Calculated properties

DFT (PBEsol) run on beta-MnNi, (110)-plane biaxial strain: +2.4% (remark: not the ground state) finished: N(E) within ~0.4 eV of EF = 0.827 states/eV per atom, largest atomic spin magnetic moment = 3.380 Bohr magnetons